With DFT (r2SCAN), we obtain for half-Heusler InLiGe a formation energy per atom of -0.33 eV atom⁻¹. Calculations on Li2Ni2Si in R-3m with DFT (r2SCAN) yield a modulus of elasticity in shear of 63 GPa and an elastic modulus of 147 GPa. With DFT (r2SCAN), we obtain for the Ba2SrB2O6 (001) surface in C2/m a surface formation energy of 0.45 J m⁻². Calculations on Tc2Ge in I4/mmm with DFT (r2SCAN) yield a modulus of elasticity in shear of 101 GPa and an elastic modulus of 269 GPa. Calculations on Ca3C3Cl2 in Cmcm with G0W0@HSE06 yield a minimum direct energy gap E_g from HSE06-based G₀W₀ of 2.98 eV and a smallest vertical gap relative to the band gap E_g, both from HSE06-based G₀W₀ of 0.08 eV. Calculations on Al2Ge2O7 in C2/c with DFT (r2SCAN) yield a K_0 of 121 GPa. Calculations on the HgBaS2 (121) surface in Pmc21 with r2SCAN+rVV10 yield a surface formation energy of 0.57 J m⁻². Calculations on Al2SeS2 in I41md with r2SCAN+rVV10 yield a formation energy per atom of -1.16 eV atom⁻¹.